[HSE06 on r²SCAN+rVV10 geometries] antipolar orthorhombic (Pbca) Hf0.5Zr0.5O2 with Lu on 6.25% of the cation sites and compensating vacancies on 1.56% of the O sites, clamped to the polar phase's (001) plane at 0% biaxial strain, in its own lowest orientation, one quasi-random Hf15Zr15Lu2O63 cell (remark: not checked against measurements): relative energy with respect to the ferroelectric Pca2_1 film = -6.6 meV per formula unit
[HSE06 on r²SCAN+rVV10 geometries] Al-doped monoclinic HfO2 (P21/c) with Al on 12.5% of cation sites and charge-compensating vacancies on 3.12% of O sites, epitaxially strained to the (001) plane of the polar phase at 0% biaxial strain, in its own lowest-energy orientation, single Hf28Al4O62 SQS (remark: not checked against measurements; a more distorted form of the stress-free polar phase is lower): relative energy with respect to the ferroelectric Pca2_1 film = -57.4 meV per formula unit
[GGA-PBEsol] antipolar orthorhombic (Pbca) ZrO2 with N on 3.12% of the anion sites and compensating vacancies on 1.56% of the O sites, clamped to the polar phase's (001) plane at -2% biaxial strain, in its own lowest orientation, Zr32O61N2 cell (remark: not checked against measurements): relative energy with respect to the ferroelectric Pca2_1 film = -38.9 meV per formula unit
[r²SCAN+rVV10] polar Pca2₁ HfO2 containing Sr on 6.25% of cation sites together with compensating O-site vacancies on 3.12% of O sites, epitaxially strained to the (001) plane of the polar phase at +2% biaxial strain, in its own lowest-energy orientation, single Hf30Sr2O62 SQS (remark: not checked against measurements): relative energy with respect to the ferroelectric Pca2_1 film = -19.1 meV per formula unit
[r²SCAN+rVV10] oxygen-deficient Hf0.5Zr0.5O2 in the antipolar Pbca phase, with 1.56% of oxygen sites empty and no charge compensation, epitaxially strained to the (111) plane of the polar phase at +2% biaxial strain, in its own lowest-energy orientation, single Hf16Zr16O63 SQS (remark: not checked against measurements): relative energy with respect to the ferroelectric Pca2_1 film = -8.6 meV per formula unit
[r²SCAN+rVV10] antipolar orthorhombic (Pbca) HfO2 with Er on 6.25% of the cation sites and compensating vacancies on 1.56% of the O sites, clamped to the polar phase's (001) plane at 0% biaxial strain, in its own lowest orientation, one quasi-random Hf30Er2O63 cell (remark: not checked against measurements): relative energy with respect to the ferroelectric Pca2_1 film = -15.5 meV per formula unit
[GGA-PBEsol] Ti-substituted Pca2₁ HfO2, 6.25% of cation sites, epitaxially strained to the (001) plane of the polar phase at +2% biaxial strain, in its own lowest-energy orientation, single Hf30Ti2O64 SQS (remark: not checked against measurements): relative energy with respect to the ferroelectric Pca2_1 film = -11.7 meV per formula unit
[HSE06 on r²SCAN+rVV10 geometries] tetragonal (P42/nmc) Hf0.5Zr0.5O2 with Y on 12.5% of the cation sites and compensating vacancies on 3.12% of the O sites, clamped to the polar phase's (001) plane at 0% biaxial strain, in its own lowest orientation, one quasi-random Hf14Zr14Y4O62 cell (remark: the same calculation in r2SCAN+rVV10 missed its lab check; the tetragonal cell is distorted, and is tetragonal only on average): relative energy with respect to the ferroelectric Pca2_1 film = 6.8 meV per formula unit
[r²SCAN] polar Pca2₁ Hf0.5Zr0.5O2 containing Ba on 6.25% of cation sites together with compensating O-site vacancies on 3.12% of O sites, epitaxially strained to the (001) plane of the polar phase at 0% biaxial strain, in its own lowest-energy orientation, single Hf15Zr15Ba2O62 SQS (remark: not checked against measurements): relative energy with respect to the ferroelectric Pca2_1 film = 0.0 meV per formula unit
[DFT-LDA] tetragonal (P42/nmc) Hf0.5Zr0.5O2 with Er on 6.25% of the cation sites and compensating vacancies on 1.56% of the O sites, clamped to the polar phase's (111) plane at +2% biaxial strain, in its own lowest orientation, one quasi-random Hf15Zr15Er2O63 cell (remark: the same calculation in r2SCAN+rVV10 missed its lab check; the tetragonal cell is distorted, and is tetragonal only on average): relative energy with respect to the ferroelectric Pca2_1 film = -1.8 meV per formula unit
[r²SCAN+rVV10] monoclinic (P21/c) ZrO2 with uncompensated vacancies on 1.56% of the O sites, clamped to the polar phase's (001) plane at +2% biaxial strain, in its own lowest orientation, Zr32O63 cell (remark: not checked against measurements): relative energy with respect to the ferroelectric Pca2_1 film = -57.9 meV per formula unit
[HSE06 on r²SCAN+rVV10 geometries] polar Pca2₁ HfO2 containing In on 6.25% of cation sites together with compensating O-site vacancies on 1.56% of O sites, epitaxially strained to the (001) plane of the polar phase at 0% biaxial strain, in its own lowest-energy orientation, single Hf30In2O63 SQS (remark: not checked against measurements): relative energy with respect to the ferroelectric Pca2_1 film = 0.0 meV per formula unit